DFT results

Task: estimate the optB88-vdW//rev-vdW-DF2 result for C2* → 2 C* on the Si-terminated TaSi$_{2}$(10$\bar{1}$2) surface (remark: the same calculation in rev-vdW-DF2 missed its lab check; the saddle has no imaginary mode on a rigid slab).
Answer: E$_{TS}$ − E$_{IS}$, with the adsorbed reactant as initial state 1.20 eV

Task: estimate the r²SCAN+rVV10//rev-vdW-DF2 result for the reaction SiH2I* → SiHI* + H* on Ni/Si-terminated NiSi(010) (axes b < a < c) (remark: the same calculation in rev-vdW-DF2 missed its lab check; the barrier may be too low, as DFT didn't follow the whole path).
Answer: E$_{TS}$ − E$_{IS}$, with the adsorbed reactant as initial state 0.28 eV

Task: estimate the optB88-vdW//rev-vdW-DF2 result for the surface reaction Al(N(CH$_{3}$)$_{2}$)Cl(ads) → AlCl(ads) + N(CH$_{3}$)$_{2}$(ads) on Al$_{3}$Sc(111) with Al/Sc termination (remark: the same calculation in rev-vdW-DF2 missed its lab check).
Answer: E$_{TS}$ − E$_{IS}$, with the adsorbed reactant as initial state 0.70 eV

Q: What does RPBE//rev-vdW-DF2 give for HCOO* → CO$_{2}$* + H* on Mo(111) (remark: the path may rise further; only an estimate, as no saddle converged)?
A: The E$_{TS}$ − E$_{IS}$, with the adsorbed reactant as initial state is 0.42 eV.